Relaxed structures from a DFT study of these cases:
- methoxo(methyl)bis(methylcyclopentadienyl)hafnium adsorbed on amorphous InGaZnO4 with 6.9 OH per nm²
- the reaction O-H* + Hf(MeCp)2Me(OMe) → O-Hf(MeCp)2(OMe)* + CH4 (Hf(MeCp)2Me(OMe) = methoxo(methyl)bis(methylcyclopentadienyl)hafnium) on amorphous InGaZnO4 with 6.9 OH per nm²
- the reaction O-H* + Hf(MeCp)2Me(OMe) → O-Hf(MeCp)2Me* + MeOH (Hf(MeCp)2Me(OMe) = methoxo(methyl)bis(methylcyclopentadienyl)hafnium) on amorphous InGaZnO4 with 6.9 OH per nm²
- the reaction Hf(MeCp)2Me(OMe) → Hf(MeCp)2(OMe)* + Me* (with one of the surface's OH pulled off it and onto the Hf in the product's settled form, so that the unit has no bond to the surface; Hf(MeCp)2Me(OMe) = methoxo(methyl)bis(methylcyclopentadienyl)hafnium) on amorphous InGaZnO4 with 6.9 OH per nm²

They can include metastable forms and reference structures, such as a clean host or a free molecule. Learned potentials proposed many of the starting structures, and made any amorphous part.

A slab (C14Ga12H34HfIn12O56Zn12), relaxed in r2SCAN+rVV10 with the first 49 atoms held:
141
Lattice="10.829 0 0 0.3179 10.7511 0 0 0 35" pbc="T T F"
H 6.159 1.301 6.038
H 9.985 6.903 6
O 6.706 1.677 6.732
H 1.832 8.44 6.737
O 10.09 6.826 6.95
O 8.868 9.608 7.05
H 6.772 5.285 7.134
O 2.513 8.651 7.381
H 3.297 10.146 7.561
Zn 3.717 7.121 7.902
Zn 6.086 3.032 8.03
O 6.423 4.947 7.963
O 2.601 5.678 8.016
In 7.698 0.346 8.124
Zn 0.766 6.134 8.088
Ga 9.493 8.29 8.071
O 3.888 10.652 8.162
O 5.386 7.717 8.442
O 4.489 2.702 9.114
O 0.259 7.92 9.051
O 1.716 3.176 9.243
Zn 1.709 9.127 9.236
Ga 4.83 9.322 9.173
O 7.258 2.042 9.269
In 2.622 1.39 9.402
H 9.552 5.044 9.396
O 10.501 5.272 9.447
O 8.415 7.617 9.45
O 6.345 10.305 9.376
In 3.377 4.463 9.578
In 6.727 6.307 9.645
O 9.246 10.39 9.787
O 0.994 0.127 9.881
O 3.435 8.628 10.243
In 5.629 1.426 10.6
O 8.09 4.944 10.619
O 4.987 5.459 10.582
Ga 10.218 0.599 10.681
O 9.913 2.411 10.734
Zn 8.079 2.971 10.749
In 10.23 7.105 10.838
In 7.68 9.351 10.783
In 0.573 3.853 10.89
O 3.678 0.929 11.12
O 2.184 5.177 11.183
Zn 4.381 7.154 11.381
O 6.286 7.765 11.385
O 6.467 2.804 11.964
Zn 2.419 8.978 11.968
O 0.556 8.519 11.87
O 6.597 0.082 11.971
O 1.538 2.36 12.139
O 10.398 5.539 12.207
Zn 5.676 4.575 12.29
Ga 8.677 4.985 12.433
O 9.951 0.348 12.52
O 8.755 8.309 12.474
Ga 2.895 1.194 12.859
O 3.313 7.329 12.905
Ga 7.093 7.538 13.071
Ga 10.27 9.339 13.089
O 8.898 3.322 13.224
O 7.18 5.714 13.213
In 2.314 5.427 13.281
O 3.051 10.115 13.31
In 10.736 2.18 13.456
In 6.583 1.278 13.6
O 4.26 4.596 13.648
O 4.477 1.64 13.831
Zn 4.123 8.623 14.149
O 6.032 8.433 14.241
O 1.58 1.303 14.486
O 0.945 4.075 14.514
Ga 4.723 3.219 14.739
O 1.377 6.584 14.823
O 10.789 9.585 14.827
O 7.44 0.021 15.044
Ga 8.429 3.431 15.038
O 6.606 2.987 15.055
Zn 1.866 10.24 15.101
H 1.883 7.272 15.295
O 9.731 2.14 15.456
O 9.118 5.007 15.642
Ga 0.207 5.398 15.748
Ga 6.935 9.23 15.66
Zn 9.198 0.339 15.778
O 2.968 8.763 15.752
O 8.252 8.017 15.989
In 1.474 2.586 16.085
O 3.587 3.069 16.197
Zn 10.215 8.516 16.381
H 3.577 8.98 16.474
H 6.582 4.749 16.722
Ga 8.512 6.389 16.855
O 10.416 6.728 16.949
O 5.611 9.568 16.879
H 3.995 3.258 17.062
H 5.614 10.502 17.11
O 1.318 0.778 17.16
O 0.954 4.29 17.179
O 6.909 5.439 17.307
H 4.29 6.722 17.272
O 10.007 10.174 17.409
H 10.863 10.596 17.611
H 5.844 3.063 17.849
H 1.967 0.657 17.86
H 0.482 4.324 18.016
H 4.603 4.348 18.056
H 3.046 5.786 18.12
C 3.704 6.654 18.192
H 3.058 7.536 18.228
H 9.112 3.182 18.471
C 5.325 3.707 18.568
O 8.247 6.694 18.759
H 9.834 7.987 19.011
H 5.965 8.279 19.043
H 10.529 5.756 19.155
H 4.789 3.071 19.279
H 8.237 8.703 19.278
C 8.678 3.487 19.416
C 4.579 6.601 19.401
C 8.838 7.798 19.415
Hf 6.785 5.248 19.495
H 6.984 2.067 19.644
C 5.628 7.491 19.701
C 7.554 2.893 20.035
C 10.471 5.226 20.11
H 0.48 4.522 20.175
C 9.188 4.486 20.284
C 4.475 5.692 20.49
H 8.939 7.597 20.485
H 3.767 4.879 20.555
H 10.619 5.963 20.899
C 6.17 7.142 20.966
C 7.311 3.569 21.244
C 8.317 4.568 21.389
C 5.434 6.04 21.461
H 6.965 7.655 21.483
H 6.523 3.346 21.946
H 8.438 5.237 22.229
H 5.589 5.549 22.409

A slab (Ga12H14In12O55Zn12), relaxed in r2SCAN+rVV10 with the first 49 atoms held:
105
Lattice="10.829 0 0 0.3179 10.7511 0 0 0 35" pbc="T T F"
H 6.159 1.301 6.038
H 9.985 6.903 6
O 6.706 1.677 6.732
H 1.832 8.44 6.737
O 10.09 6.826 6.95
O 8.868 9.608 7.05
H 6.772 5.285 7.134
O 2.513 8.651 7.381
H 3.297 10.146 7.561
Zn 3.717 7.121 7.902
Zn 6.086 3.032 8.03
O 6.423 4.947 7.963
O 2.601 5.678 8.016
In 7.698 0.346 8.124
Zn 0.766 6.134 8.088
Ga 9.493 8.29 8.071
O 3.888 10.652 8.162
O 5.386 7.717 8.442
O 4.489 2.702 9.114
O 0.259 7.92 9.051
O 1.716 3.176 9.243
Zn 1.709 9.127 9.236
Ga 4.83 9.322 9.173
O 7.258 2.042 9.269
In 2.622 1.39 9.402
H 9.552 5.044 9.396
O 10.501 5.272 9.447
O 8.415 7.617 9.45
O 6.345 10.305 9.376
In 3.377 4.463 9.578
In 6.727 6.307 9.645
O 9.246 10.39 9.787
O 0.994 0.127 9.881
O 3.435 8.628 10.243
In 5.629 1.426 10.6
O 8.09 4.944 10.619
O 4.987 5.459 10.582
Ga 10.218 0.599 10.681
O 9.913 2.411 10.734
Zn 8.079 2.971 10.749
In 10.23 7.105 10.838
In 7.68 9.351 10.783
In 0.573 3.853 10.89
O 3.678 0.929 11.12
O 2.184 5.177 11.183
Zn 4.381 7.154 11.381
O 6.286 7.765 11.385
O 6.467 2.804 11.964
Zn 2.419 8.978 11.968
O 0.559 8.512 11.876
O 6.575 0.073 11.972
O 1.539 2.36 12.141
O 10.406 5.54 12.208
Zn 5.683 4.576 12.284
Ga 8.685 4.986 12.434
O 9.964 0.337 12.521
O 8.758 8.31 12.47
Ga 2.897 1.199 12.865
O 3.305 7.33 12.902
Ga 7.096 7.541 13.068
Ga 10.275 9.33 13.099
O 8.908 3.305 13.184
O 7.187 5.717 13.211
In 2.316 5.435 13.276
O 3.053 10.117 13.314
In 10.74 2.167 13.453
In 6.545 1.259 13.605
O 4.274 4.625 13.652
O 4.444 1.669 13.886
O 6.017 8.443 14.216
Zn 4.11 8.616 14.156
O 1.591 1.305 14.492
O 0.977 4.076 14.518
Ga 4.753 3.262 14.756
O 1.36 6.598 14.827
O 10.8 9.571 14.84
O 7.456 0.012 15.023
O 6.614 2.953 15.014
Ga 8.415 3.396 14.992
Zn 1.875 10.239 15.114
H 1.872 7.287 15.297
O 9.729 2.134 15.435
O 9.131 4.998 15.499
Ga 6.922 9.239 15.629
Ga 0.217 5.393 15.734
Zn 9.211 0.328 15.763
O 2.946 8.729 15.755
O 8.272 8.025 15.872
In 1.534 2.601 16.076
O 3.652 3.236 16.279
Zn 10.221 8.507 16.413
H 3.556 8.922 16.484
Ga 8.505 6.368 16.627
H 3.669 4.063 16.776
O 5.565 9.526 16.803
O 10.337 6.692 16.964
O 1.36 0.803 17.151
O 1 4.325 17.162
H 5.771 10.215 17.44
O 9.994 10.165 17.409
H 10.841 10.581 17.644
O 7.181 5.826 17.701
H 2.019 0.666 17.838
H 0.569 4.397 18.018
H 7.347 4.964 18.089
